Computed values

When the band of the Mo-O stretch of O bonded to Al and Mo (one mode per cell) at the reacting site after the step O-MoF5* + H2O → O-MoF4(OH)* + HF (earlier: MoF6 binds at O-H and loses F as HF) on hydroxylated (0001) surface of α-Al₂O₃ at a bridging OH coverage of 15.3 nm⁻² (1.4 nm² cell) is calculated with rev-vdW-DF2 (remark: such values missed their lab check in r2SCAN+rVV10; the product may have lower forms), the ν̃_harm is 857 1/cm.